{"formula": "VSn2PtS8 (vanadium tin platinum sulfide)", "sg": "P-3m1, no. 164", "case": "spins ferromagnetic", "xc": "vdW-DF", "magnetic moment [Bohr magnetons per atom]": 0.08}
{"formula": "intermetallic Y2CoIr2Au", "sg": "C2/m, no. 12", "xc": "DFT (PBEsol)", "ΔEf [eV atom⁻¹]": -0.59}